{"compound": "amorphous InGaZnO4 with 6.9 OH per nm²", "system": "band of the Ga-O stretch of O bonded to Ga and Si (one mode per cell) at the reacting site before the step O-SiH2(NHtBu)* + H2O → O-SiH2(OH)* + tBuNH2 (earlier: SiH2(NHtBu)2 binds at O-H and loses NHtBu as tBuNH2), 1.2 nm² cell", "method": "PBEsol", "remark": "such values missed their lab check in r2SCAN+rVV10; one small patch, and a learned potential made the glass", "harmonic frequency [cm⁻¹]": 517}